First-principles data

Q: What does GGA-PBEsol give for Ni replacing Co (13-fold site) in Ti5Co3 [P4/mmm, no. 123] (1 in 12)?
A: The density of states within about 0.4 eV of the Fermi level is 0.992 states/eV per atom, the spin polarisation near the Fermi level is 0.15 %, the net spin moment of the cell is 1.947 μB and the largest spin moment on one atom is 0.441 μB.

Q: What does GGA-PBEsol give for Ba2ZrSnO6 [Fm-3m, no. 225]?
A: The energy of mixing from BaZrO3 and BaSnO3 in the I4/mcm structure is -28.48 meV/atom.

Task: estimate the GGA-PBEsol result for La4AlSn3 [Pmm2, no. 25].
Answer: density of states within about 0.4 eV of the Fermi level 0.887 states/eV per atom

Task: estimate the r²SCAN result for the (101) Sr2BiF2 surface [I4/mmm, no. 139] (15.5 Å film).
Answer: density of states within about 0.2 eV of the Fermi level 0.086 states/eV per atom

Q: What does HISS give for the (001) surface of NpN [Fm-3m] (9.6 Å film) (remark: doubtful: this k-mesh is coarse for a metal)?
A: The work function is 2.2 eV.

Q: What does GGA-PBEsol give for the (110) surface of Sc2W2C3 [C2/m] (9.1 Å film)?
A: The calculated band gap is 0.0 eV.

Task: estimate the HSE result for a neutral Ge-on-P antisite defect in IrGeP [Pmn21, no. 31] (24-atom cell).
Answer: calculated gap between filled and empty levels 0.000 eV

Q: What does r²SCAN give for Br replacing F (2-fold site) in FeAg3F7 [Cmmm, no. 65] (3.57% Br) (remark: not the ground state)?
A: The density of states within about 0.4 eV of the Fermi level is 0.341 states/eV per atom, the spin polarisation near the Fermi level is 48.34 %, the net spin moment of the cell is 16 μB and the largest spin moment on one atom is 4.123 μB.

Q: What does GGA-PBEsol give for the (100) surface of Au4InSnSb2 [I4/mmm] (11.3 Å film)?
A: The surface energy is 0.5 J/m².

Task: estimate the GGA-PBEsol result for the (11-20) CdHg3Se2Te2 surface [R3m, no. 160] (8.9 Å film).
Answer: electron affinity 4.4 eV

Task: estimate the MACE-MPA-0 (machine-learned potential) result for Sr6Pt2Pd [P-31m, no. 162].
Answer: formation energy -0.6 eV per atom

Q: What does rVV10 give for TiNbSi4 [C2/m, no. 12]?
A: The density of states within about 0.4 eV of the Fermi level is 0.422 states/eV per atom.

Q: What does SevenNet-0+D3(BJ) (machine-learned potential) give for KCdFBr2 [P21/m, no. 11]?
A: The volume is 28 Å³ per atom.

Q: What does mBEEF give for O replacing N in pyrite-type GeN2 [Pa-3, no. 205] (1 in 16)?
A: The net spin moment of the cell is 1 μB and the largest spin moment on one atom is 0.569 μB.

Q: What does GGA-PBEsol give for the (110) chalcopyrite CuBSe2 surface [I-42d, no. 122] (7.4 Å film)?
A: The surface energy is 0.4 J/m².

Q: What does GAM give for Te replacing As (site 3 of 5) in Ga6PAs5 [Pm, no. 6] (1 in 10) (remark: doubtful: it includes the strain energy of another functional's geometry)?
A: The substitution energy is 0.7 eV.

Task: estimate the rev-vdW-DF2 result for a neutral V vacancy in Ti3V2C5 [C2/m] (30-atom cell, from the pure elements) (remark: doubtful: it includes the strain energy of another functional's geometry).
Answer: formation energy 6.7 eV

Task: estimate the HSE result for Br replacing S (site 1 of 2) in Sc4S3 [Cmmm, no. 65] (1 in 12) (remark: doubtful: it includes the strain energy of another functional's geometry).
Answer: substitution energy 2.4 eV

Task: estimate the r²SCAN result for NaCdAs [Pnma, no. 62] (remark: doubtful: the gap is so narrow that the bands may be crossed or inverted).
Answer: calculated smallest direct gap 0.086 eV

Q: What does PET-OMat-S (machine-learned potential) give for A15 niobium-germanium [Pm-3n, no. 223]?
A: The longitudinal speed of sound in a polycrystal is 5.383 km/s, the transverse speed of sound in a polycrystal is 2.727 km/s and the elastic Debye temperature is 352.0 K.
As measured, Nb3Ge (Pm-3n) has a longitudinal speed of sound of 5.78 km/s (300 K), a transverse speed of sound of 2.9 km/s (300 K) and a Debye temperature of 302 K (calorimetric, crystalline, low-temperature limit).

Q: What does HSE give for Sr2Ag2ZrS5 [C2/m]?
A: The volume is 23 Å³ per atom.

Task: estimate the HISS result for the (010) Ag2Al surface [P21/m, no. 11] (6.0 Å film).
Answer: work function 4.1 eV

Q: What does HSE give for Li4MgZnCd2As4 [I-42m]?
A: The electron effective mass is 0.10 electron masses.

Task: estimate the DFT-LDA result for Sr replacing Ca (site 1 of 2) in Ca2RuAgO6 [R3, no. 146] (1 in 14) (remark: doubtful: it includes the strain energy of another functional's geometry).
Answer: substitution energy 0.3 eV